Calculated properties

UNi₆Ge₆ in P6/mmm, hexagonal / DFT-PBEsol / total magnetic moment per atom 0.2 μ_B/atom
Fe3Al2Si in P-3m1 / DFT-r2SCAN / total magnetic moment per atom 0.2 μ_B/atom
Fe₇Pt₂Co₅ in P4/mmm, tetragonal, at 12 GPa / DFT-r2SCAN / total magnetic moment per atom 2.1 μ_B/atom
SrCrF₄ in I4/mcm, tetragonal, ferromagnetically ordered / PBEsol+U / total magnetic moment per atom 0.7 μ_B/atom
Sr2RuFeSe6 in C2/m / OFR2 (remark: not the ground state) / total magnetic moment per atom 0.4 μ_B/atom
MnPd₂Ga in Fm3̄m, cubic / TM / total magnetic moment per atom 1.0 μ_B/atom
NdBiO₂Te in P2₁/m, monoclinic / DFT-HSE06 / total magnetic moment per atom 0.6 μ_B/atom
Sr₂RuBiO₆ in Fm3̄m, cubic / MVS / total magnetic moment per atom 0.3 μ_B/atom
HfMnAu₆ in C2/m, monoclinic, ε_[010] = +3.6%, uniaxial / optB88-vdW / total magnetic moment per atom 0.5 μ_B/atom
Pb₂CoWO₆ in Fm3̄m, cubic / TPSS / total magnetic moment per atom 0.3 μ_B/atom
U₄ReOsAl₆ in P3̄m1, trigonal, ε_[0001] = +4.5%, uniaxial / DFT-PBEsol / total magnetic moment per atom 0.7 μ_B/atom
Mn₆Te₅S in R3, rhombohedral, ε_[112̄0] = +1.6%, uniaxial / r²SCAN+rVV10 / total magnetic moment per atom 0.0 μ_B/atom
CoFe5 in Amm2 / DFT (LDA) / total magnetic moment per atom 0.0 μ_B/atom
Fe3Co3Pt2Ni2 in Pm / DFT-r2SCAN / total magnetic moment per atom 1.7 μ_B/atom
Ta₄CrFe₃ in I4/mmm, tetragonal, 42% unlike-species pairs, I4/mmm ordering / MS1 / total magnetic moment per atom 0.2 μ_B/atom
FeAu₂In in Pmmm, orthorhombic, ε_[100] = +1.5%, uniaxial / DFT-PBEsol / total magnetic moment per atom 0.0 μ_B/atom
Mn₃IrRhSe₈ in Cm, monoclinic, at 1 GPa / DFT-r2SCAN (remark: not the ground state) / total magnetic moment per atom 0.8 μ_B/atom
gupeiite (Fe₃Si), ε_[111] = -4.5%, uniaxial / DFT-r2SCAN / total magnetic moment per atom 1.6 μ_B/atom [expt.: unstrained Fe3Si (D0_3, Fm-3m): saturation moment per atom 1.15 μB (polycrystal, 300 K, MPMS magnetometry)]
PuGa in Pm-3m / r²SCAN+SOC / total magnetic moment per atom 2.6 μ_B/atom
ThMn2Si2 in I4/mmm, spins parallel / DFT-PBEsol / total magnetic moment per atom 0.7 μ_B/atom
C10H14N4NiO10 in P-1, at 6 GPa / rVV10 / total magnetic moment per atom 0.1 μ_B/atom
NpOSe in P4/nmm, tetragonal, ε_[100] = +1.6%, uniaxial / PBEsol+SOC / total magnetic moment per atom 0.9 μ_B/atom
MnCoBi₃ in Cmmm, orthorhombic / AM05 / total magnetic moment per atom 0.8 μ_B/atom
NiCN₂ in P6₃/mmc, hexagonal, constrained to the PbCN₂ lattice / PBEsol+SOC / total magnetic moment per atom 0.5 μ_B/atom